DFT results

TiGeSi (Fdd2), (100) surface, 6.1 Å thin film by PET-OMat-S (machine-learned potential) -> surface energy per unit area 1.7 J m⁻²
α-quartz SiO2 (P3_221), (0001) surface, 12.7 Å thin film by SevenNet-l3i5+D3(BJ) (machine-learned potential) -> surface energy per unit area 2.4 J m⁻²; vs lab value: SiO2 (quartz, P3121): mean surface energy = 0.78 J/m² (powder)
TiZrSi2 (P2_1/m), (010) surface, 5.5 Å thin film by PET-MAD-S 1.6 (machine-learned potential) -> surface energy per unit area 2.0 J m⁻²
TaNbC2 (P4/mmm), (110) surface, 6.6 Å film by PBEsol (remark: doubtful: it includes the strain energy of another functional's geometry) -> surface energy per unit area 1.9 J m⁻²
wurtzite AlN, (10-10) surface, 5.4 Å thin film by LDA -> surface energy per unit area 2.3 J m⁻²
NbTiGe2 (Cmmm), (100) surface, 5.4 Å thin film by PBEsol -> surface energy per unit area 2.0 J m⁻²
hexagonal close-packed Lu, (11-20) surface, 8.6 Å thin film by PET-MAD-S 1.6 (machine-learned potential) -> surface energy per unit area 1.3 J m⁻²
beta-FeB, (010) surface, 8.8 Å thin film by PBEsol -> surface energy per unit area 3.5 J m⁻²
InBiS3 (P2_1/m), (010) surface, 3.9 Å thin film by optB88-vdW (remark: doubtful: it includes the strain energy of another functional's geometry) -> surface energy per unit area 0.4 J m⁻²
Cu2SrSb2 (P4/nmm), (100) surface, 4.5 Å thin film by PET-OMAD-S (machine-learned potential) -> surface energy per unit area 0.6 J m⁻²
NiPd3 (C2/c), (001) surface, 4.4 Å thin film by PBEsol -> surface energy per unit area 1.7 J m⁻²
Sr2Ag2AsPb (P-6m2), (11-20) surface, 4.7 Å thin film by MACE-MPA-0 (machine-learned potential) -> surface energy per unit area 0.6 J m⁻²
fluorite-type Al2Cu (Fm-3m), (110) surface, 4.1 Å film by PET-OMat-S (machine-learned potential) -> surface energy per unit area 1.2 J m⁻²
tetragonal HfO2, (100) surface, 5.4 Å thin film by PBEsol (remark: doubtful: it includes the strain energy of another functional's geometry) -> surface energy per unit area 1.9 J m⁻²
MgZnNF (P-6m2), (11-20) surface, 7.0 Å film by SevenNet-0 (machine-learned potential) -> surface energy per unit area 0.6 J m⁻²
SnC (P3m1), (11-20) surface, 5.3 Å thin film by PET-OMat-S (machine-learned potential) -> surface energy per unit area 0.9 J m⁻²
Pb2SSe (P4/mmm), (110) surface, 6.1 Å thin film by revPBE (remark: doubtful: it includes the strain energy of another functional's geometry) -> surface energy per unit area 0.1 J m⁻²
Mo2Ti (P2_1/m), (010) surface, 6.6 Å thin film by PBE (remark: doubtful: it includes the strain energy of another functional's geometry) -> surface energy per unit area 2.6 J m⁻²
NbAlO4 (Pbcn), (010) surface, 11.3 Å thin film by r2SCAN+D3(BJ) (remark: doubtful: it includes the strain energy of another functional's geometry) -> surface energy per unit area 1.4 J m⁻²
CrTaO4 (I41md), (110) surface, 7.0 Å film by MACE-MPA-0 (machine-learned potential) -> surface energy per unit area 1.2 J m⁻²
wurtzite HgS (P6_3mc), (10-10) surface, 7.4 Å thin film by PET-MAD-S 1.6 (machine-learned potential) -> surface energy per unit area 0.2 J m⁻²
ZnCdO2 (P4/mmm), (110) surface, 6.8 Å film by r2SCAN+D4 -> surface energy per unit area 0.8 J m⁻²
PtSb2 (P-3m1), (11-20) surface, 7.9 Å thin film by PBEsol -> surface energy per unit area 1.0 J m⁻²
CdMg3 (Pm-3m), (111) surface, 12.7 Å thin film by MACE-MPA-0 (machine-learned potential) -> surface energy per unit area 0.5 J m⁻²